Simulation summary

formula; symmetry; functional; result
rock salt yttrium monoarsenide; -; r2SCAN; "r2SCAN λ⟨ω²⟩ with spin-orbit correction where applied 41 meV²; Allen–Dynes logarithmic average frequency 19.3 meV"
fcc platinum; -; Eliashberg theory (on r2SCAN's linear response, with PBEsol's spin-orbit correction); "r2SCAN λ⟨ω²⟩ with spin-orbit correction where applied 85 meV²; Allen–Dynes logarithmic average frequency 10.2 meV"
Sc6SiSe5; C2/m; r2SCAN; "r2SCAN λ⟨ω²⟩ with spin-orbit correction where applied 151 meV²; logarithmic average phonon frequency ω_log in r2SCAN, including any spin-orbit correction 19.3 meV"
CaAlGe2; P-3m1; r2SCAN; "r2SCAN λ⟨ω²⟩ with spin-orbit correction where applied 60 meV²; logarithmic average phonon frequency ω_log in r2SCAN, including any spin-orbit correction 15.6 meV"
tetragonal YAuIn₂ intermetallic; I4/mmm; Eliashberg theory (on r2SCAN's linear response, with PBEsol's spin-orbit correction); "r2SCAN λ⟨ω²⟩ with spin-orbit correction where applied 50 meV²; logarithmic average phonon frequency ω_log in r2SCAN, including any spin-orbit correction 8.3 meV"
tetragonal calcium nickel phosphide CaNi₄P₂; P4₂/mnm; r2SCAN; "r2SCAN λ⟨ω²⟩ with spin-orbit correction where applied 199 meV²; logarithmic average phonon frequency ω_log in r2SCAN, including any spin-orbit correction 22.4 meV"
orthorhombic Na₂Ba₃Pd intermetallic; Cmmm; r2SCAN; "r2SCAN λ⟨ω²⟩ with spin-orbit correction where applied 12 meV²; logarithmic average phonon frequency ω_log in r2SCAN, including any spin-orbit correction 4.3 meV"
HfGa2-type TiAl₂; -; r2SCAN; "r2SCAN λ⟨ω²⟩ with spin-orbit correction where applied 168 meV²; Allen–Dynes logarithmic average frequency 28.6 meV"
tetragonal Sc₄SiSe₃; I4/mmm; r2SCAN; "r2SCAN λ⟨ω²⟩ with spin-orbit correction where applied 161 meV²; logarithmic average phonon frequency ω_log in r2SCAN, including any spin-orbit correction 21.1 meV"
orthorhombic yttrium platinum selenide Y₂PtSe; Cmcm; Eliashberg theory (on r2SCAN's linear response, with PBEsol's spin-orbit correction); "r2SCAN λ⟨ω²⟩ with spin-orbit correction where applied 72 meV²; logarithmic average phonon frequency ω_log in r2SCAN, including any spin-orbit correction 10.4 meV"
rhombohedral GeSbTe₃; R3m; Eliashberg theory (on r2SCAN's linear response, with PBEsol's spin-orbit correction); "r2SCAN λ⟨ω²⟩ with spin-orbit correction where applied 53 meV²; logarithmic average phonon frequency ω_log in r2SCAN, including any spin-orbit correction 7.1 meV"
Ho4BS3; Cmmm; r2SCAN; "r2SCAN λ⟨ω²⟩ with spin-orbit correction where applied 234 meV²; logarithmic average phonon frequency ω_log in r2SCAN, including any spin-orbit correction 20.3 meV"
W2CoB2; Immm; Eliashberg theory (on r2SCAN's linear response, with PBEsol's spin-orbit correction); "r2SCAN λ⟨ω²⟩ with spin-orbit correction where applied 544 meV²; Allen–Dynes logarithmic average frequency 29.2 meV"
orthorhombic yttrium selenide Y₃Se₄; Cmmm; r2SCAN; "r2SCAN λ⟨ω²⟩ with spin-orbit correction where applied 78 meV²; Allen–Dynes logarithmic average frequency 16.1 meV"
hexagonal calcium ruthenium phosphide CaRu₆P₄; P-6m2; r2SCAN; "r2SCAN λ⟨ω²⟩ with spin-orbit correction where applied 222 meV²; logarithmic average phonon frequency ω_log in r2SCAN, including any spin-orbit correction 20.7 meV"
tetragonal Hf₂RhAu₃ intermetallic; P4mm; Eliashberg theory (on r2SCAN's linear response, with PBEsol's spin-orbit correction); "r2SCAN λ⟨ω²⟩ with spin-orbit correction where applied 57 meV²; Allen–Dynes logarithmic average frequency 7.4 meV"
monoclinic AsTeSe₄; C2/m; Eliashberg theory (on r2SCAN's linear response, with PBEsol's spin-orbit correction); "r2SCAN λ⟨ω²⟩ with spin-orbit correction where applied 81 meV²; logarithmic average phonon frequency ω_log in r2SCAN, including any spin-orbit correction 8.7 meV"
SrMg3Ga; P21/m; r2SCAN; "r2SCAN λ⟨ω²⟩ with spin-orbit correction where applied 102 meV²; logarithmic average phonon frequency ω_log in r2SCAN, including any spin-orbit correction 14.1 meV"
cubic RhHgTl₃ intermetallic; Pm-3m; Eliashberg theory (on r2SCAN's linear response, with PBEsol's spin-orbit correction); "r2SCAN λ⟨ω²⟩ with spin-orbit correction where applied 31 meV²; logarithmic average phonon frequency ω_log in r2SCAN, including any spin-orbit correction 4.1 meV"
tetragonal Cu₃SiSe₄; I-42m; r2SCAN; "r2SCAN λ⟨ω²⟩ with spin-orbit correction where applied 117 meV²; logarithmic average phonon frequency ω_log in r2SCAN, including any spin-orbit correction 12.8 meV"
tetragonal tantalum telluride Ta₃Te₂; I4/mmm; Eliashberg theory (on r2SCAN's linear response, with PBEsol's spin-orbit correction); "r2SCAN λ⟨ω²⟩ with spin-orbit correction where applied 103 meV²; logarithmic average phonon frequency ω_log in r2SCAN, including any spin-orbit correction 11.8 meV"
orthorhombic BaRhIn₄ intermetallic; Pmma; r2SCAN; "r2SCAN λ⟨ω²⟩ with spin-orbit correction where applied 37 meV²; logarithmic average phonon frequency ω_log in r2SCAN, including any spin-orbit correction 9.6 meV"
tetragonal Ti₄GaAl₅ intermetallic; P4/m; r2SCAN; "r2SCAN λ⟨ω²⟩ with spin-orbit correction where applied 232 meV²; logarithmic average phonon frequency ω_log in r2SCAN, including any spin-orbit correction 26.0 meV"
ScGe; Cmcm; r2SCAN; "r2SCAN λ⟨ω²⟩ with spin-orbit correction where applied 141 meV²; Allen–Dynes logarithmic average frequency 19.9 meV"